First-principles data

With B2GP-PLYP-D3(BJ)//ωB97X-D3(BJ), we obtain for gaseous (SiH2O)3 (name: cyclotrisiloxane) a vertical ionization energy of 10.68 eV and an adiabatic ionization energy of 10.45 eV.
With HSE06 (partly with r2SCAN force constants) + T-matrix and Boltzmann transport, we obtain for Sb at the Zn position (SbZn) in IGZO (space group R3m) (ordered model, charge +1, no free-carrier scattering, 1e20 defects/cm³) (remark: the same calculation in r2SCAN missed its lab check on dopants that give free carriers; the defect's scattering is probably a little low; the real, disordered material conducts heat much less well) an average inverse relaxation time for phonon-defect scattering at 0.5 THz of 0.65 ns⁻¹, an average inverse relaxation time for phonon-defect scattering at 1 THz of 22 ns⁻¹, an average inverse relaxation time for phonon-defect scattering at 1.5 THz of 350 ns⁻¹, an average inverse relaxation time for phonon-defect scattering at 2 THz of 150 ns⁻¹, an average inverse relaxation time for phonon-defect scattering at 3 THz of 62 ns⁻¹ and an average inverse relaxation time for phonon-defect scattering at 4 THz of 71 ns⁻¹.
Calculations on a neutral Mg atom on Ga's site in clean GaN(101̄0) surface under −3.0% in-plane strain (1.24 nm² cell) with r2SCAN+rVV10 yield a Bader charge of the Mg atom (in the top atomic layer) of 1.71 e, a Bader charge of the Mg atom (in the second atomic layer) of 1.69 e, a Bader charge of the Mg atom (in the third atomic layer) of 1.69 e, a Bader charge of the Mg atom (in the fourth atomic layer) of 1.69 e and a Bader charge of the Mg atom (in the sixth atomic layer) of 1.69 e.
Calculations on a short-circuited Cu(111)/wurtzite Al₀.₈₆Sc₀.₁₄N(0001)/Cu(111) capacitor (8 cation planes thick, ordered alloy with zigzag chains of the rarer cation, fcc Cu strained to fit the film, abrupt single-domain model) with PBEsol on r2SCAN+rVV10 geometries (remark: the same calculation in HSE06 missed its lab check) yield a conduction-band offset from the electrode Fermi level (P away from the interface) of 1.74 eV, an n-type Schottky barrier with polarisation pointing towards the interface of 1.64 eV, a hole barrier height for polarization directed away from the interface of 1.60 eV and a hole Schottky barrier height with polarization pointing toward the interface of 1.70 eV.
With r2SCAN+rVV10//rev-vdW-DF2, we obtain for CH₂NCCH(ads) → CH₂NCC(ads) + H(ads) on NiSi(111) with mixed Ni/Si termination (remark: the same calculation in rev-vdW-DF2 missed its lab check; the surface itself rearranges; the barrier may be too low, as DFT didn't follow the whole path) an energy barrier for the surface reaction from the adsorbed initial state of 1.67 eV and a transition-state energy referenced to the vapour-phase reactant of -2.57 eV.
Calculations on the second transition state in the aqueous cleavage of the Si-H bond of SiH(SiH3)2-H (a cluster model of silicon) by HF2⁻ (no further explicit waters, etchant at 1 mol/L, associative path; at this point: Si-H breaks and H transfer) with ωB97M-V/SMD//B3LYP-D4 yield a Wiberg bond index of the Si–H bond to the leaving group of 0.20, an IAO atomic charge at the Si centre of 0.66 e and a charge of the departing H atom in the intrinsic atomic orbital basis of -0.26 e.
Calculations on interstitial H at the prismatic ⟨a⟩ edge dislocation in Ti (space group P63/mmc) (Burgers vector 1/3⟨11-20⟩, line along [0001], glide plane (1-100), one defect per 9.2 Å of line) with PBEsol yield a shortest bond length of H at the dislocation core of 1.86 Å, a Löwdin charge on H at the dislocation core of -0.24 e, a distance from the dislocation core center to the most stable site of 5.0 Å and an excess Voronoi volume of its most stable site in the clean dislocation core of 4.7 %.
Calculations on delta′-NbN (space group P63/mmc) (r2SCAN structure) with PBEsol + Boltzmann transport with a constant mean free path (remark: the same calculation in r2SCAN missed its lab check; a component's sign depends on the scattering that is assumed) yield an ordinary Hall coefficient for B ∥ a and ω_cτ ≪ 1 at 295 K (R_H < 0 for electrons) of 4.70 ×10⁻¹⁰ m³/C, a R_H (ordinary, B → 0, B ∥ c, T = 295 K, negative if electron-like) of 2.19 ×10⁻¹⁰ m³/C and a directional mean of the ordinary Hall coefficient for ω_cτ ≪ 1 at 295 K (R_H < 0 for electrons) of 3.86 ×10⁻¹⁰ m³/C.
With LC-ωPBE-D3(BJ)/SMD//B3LYP-D4, we obtain for the aqueous cleavage of the Si-O bond of Si(OH)2-O in the ring Si(OH)2O(Si(OH)2O)2 (a cluster model of strained SiO2) by HF2⁻ (3 further explicit waters, etchant at 1 mol/L, associative path) (remark: this method missed its lab check; the change with temperature is unreliable) a log10 k (Eyring, per bond, k in s⁻¹, 80 °C, 1 M etchant) of 5.5.
With LDA, we obtain for the polar Pca2₁ phase of Hf₀.₅Zr₀.₅O₂ with 3.12 cat.% Sr and compensating vacancies on 1.56% of O sites ((111) film at -2% biaxial strain, one quasi-random Zr16Hf15SrO63 cell, single domain, axis 1 the long one and 3 along the polarization as counted from fluorite) (remark: not checked against measurements) an elastic stiffness C11 of 429 GPa, an elastic stiffness C22 of 387 GPa, an elastic stiffness C33 of 362 GPa, an elastic stiffness C23 of 130 GPa, an elastic stiffness C13 of 146 GPa and an elastic stiffness C12 of 183 GPa.
With HSE06, we obtain for Cu at the Cd position (CuCd) in zinc-blende cadmium monosulfide (space group F4̄3m) (remark: a further charge may be stable; this method missed its lab check) a most positive stable charge state of 0.00 e and a minimum stable charge state of -1 e.
Calculations on the gas-phase reaction SnCl₂Br⁻ → SnClBr + Cl⁻ with ωB97M-V//ωB97X-D3(BJ) (remark: not checked against measurements) yield an energy change on dissociation at 0 K of 2.38 eV.